Computed values

(0001) face of beta-Si$_3$N$_4$ carrying 6.0 OH and 6.0 NH groups per square nanometer, etch step (*N)2Si(OH)2 + H2O(g) → (*N)Si(OH)3 + *NH (H2O breaking the Si-N back bond; once the site has reacted with 1 H2O; the site also has a dative bond to *NH2), 1.50 nm² cell by r2SCAN+rVV10 (remark: the surface is metastable, as it has a lower form; charges from the smooth valence density) => Bader charge on the reacting N in the TS -2.19 e, Bader charge on the reacting Si in the TS 3.15 e, Bader charge on the reacting O in the TS -1.43 e, Bader charge on the reacting H in the TS 0.64 e
H-covered (000$\bar{1}$) surface of GaN, reaction CH3(g) + H* → CH4(g) (abstraction by a radical) at a surface N atom, H on three top atoms in four, 1.05 nm² cell by r2SCAN+rVV10 => Bader charge on the reacting N atom in the transition state -1.36 e, Bader charge on the reacting H atom in the transition state 0.26 e, Bader charge on the reacting C atom in the transition state -0.13 e